Computed values

Formula & Symmetry & System & Method & Remark & Result \\
\hline
BaYCo4P4 & P4/mmm & - & r2SCAN meta-GGA & without LO-TO splitting & highest phonon wavenumber at q = 0 (without LO–TO splitting) 375 cm-1 \\
TiMo$_3$S$_5$Se$_3$ & P3m1, #156 & - & vdW-DF-C09 & - & near-Fermi-level density of states (DOS, window half-width ≈ 0.4 eV) 0.161 states/eV per atom \\
Ba$_3$Pt$_7$Cu$_2$ & R$\bar{3}$m, #166 & V$_{Pt}^{0}$ center (7-fold site), 36-site supercell & WC & - & near-Fermi-level density of states (DOS, window half-width ≈ 0.4 eV) 0.441 states/eV per atom \\
ordered PbS$_{0.625}$Se$_{0.375}$ & Pm, #6 & Pb$_{S}^{0}$ center (site 1 of 5), 32-site supercell & r2SCAN+rVV10 & - & cell spin magnetic moment 1.908 Bohr magnetons; maximum atom-resolved spin moment 0.471 Bohr magnetons \\
Ca$_2$LaAl$_9$ & R$\bar{3}$m, #166 & Sr$_{La}$ center, 1-in-4 replacement & vdW-DF3-opt2 & - & near-Fermi-level density of states (DOS, window half-width ≈ 0.4 eV) 0.442 states/eV per atom \\
Sb2TeSe4 & C2/m & - & HSE06+D3(BJ) & - & electron band mass 0.21 m₀ \\
La$_4$Fe$_2$AlGaC$_2$ & I4/mmm, #139 & - & DFT (PBEsol) & - & magnetic moment 0.1 μB per atom \\
In$_3$Ga$_4$AlN$_8$ & R3m, #160 & Hg$_{In}$ center (site 2 of 3), 1-in-9 replacement & DFT (PBEsol) & doubtful & cell spin magnetic moment 0.119 Bohr magnetons; maximum atom-resolved spin moment 0.031 Bohr magnetons \\
beta-Mn-type Mo$_3$Al$_2$C & - & - & HSE06 hybrid DFT & - & near-Fermi-level density of states (DOS, window half-width ≈ 0.4 eV) 0.488 states/eV per atom \\
Ti$_3$Ru$_2$Pt(110) surface & P4/mmm, #123 & thickness t = 6.6 Å & r2SCAN meta-GGA & - & near-Fermi-level density of states (DOS, window half-width ≈ 0.2 eV) 0.590 states/eV per atom \\
HfSn3Se8 & P-1 & S substituting for Se (site 1 of 4), 1 in 16 & HSE06+D3(BJ) & doubtful: it includes the strain energy of another functional's geometry & ΔE$_{sub}$ -0.5 eV \\
Sc4NS & C2/m & Br substituting for S, 1 in 6 & vdW-DF2 & - & near-Fermi-level density of states (DOS, window half-width ≈ 0.4 eV) 0.744 states/eV per atom \\